Calculated properties

At the ωB97X-D3(BJ) level, the gas-phase ligand-exchange reaction IrCl(CO)₃ + Al(C₂H₅)₃ → Ir(C₂H₅)(CO)₃ + Al(C₂H₅)₂Cl shows an entropy of reaction at 298 K and 1 bar of 11.5 J/(mol K) and a ΔZPE of reaction of 3.8 kJ/mol.

According to r2SCAN+rVV10, the etch step (*N)3SiF + H(g) → (*N)2SiF• + *NH (H• breaking the Si-N back bond, from the N side) on amorphous Si3N4 with 4.3 F and 4.3 NH per nm² (at a site with one Si that starts bonded to F at 1.58, N at 1.73, N at 1.77 and N at 1.80 Å, whose 1.73 Å bond breaks, 1.16 nm² cell) (remark: not checked against measurements; one patch of a glass that a learned potential made; one site of one small amorphous model; the surface is metastable, as it has a lower form) has an E_ads of the reactant (negative if bound) of -0.17 eV and a product energy relative to the separated reactants at the best site found of -1.05 eV.

According to HSE06, a vanadium substitutional on In in ordered In₀.₂₅Al₀.₇₅P (P4̄3m) (ordered compound, μ_i set to the pure elements) (remark: a hybrid suits this metal reservoir poorly; not checked against measurements) has a defect formation enthalpy with the Fermi energy at midgap of -0.23 eV, a q minimizing the formation energy E_f(q) at E_F = E_g/2 above the VBM of 0.00 e, an energy of formation for net charge 0 with the electron chemical potential at the VBM of -0.23 eV and an energy of formation for net charge -1 with the electron chemical potential at the VBM of 1.66 eV.

According to PBEsol on HSE06 geometries, S on O's site next to Zr on Si's site in α-quartz SiO2 (P3221) (charge -1, spin 1/2, about C1 symmetry) has an integrated spin density summed over all O sites of 0.30 electrons, an integrated spin density summed over all S sites of 0.06 electrons, an integrated spin density summed over all Si sites of 0.09 electrons and an integrated spin density summed over all Zr sites of 0.55 electrons.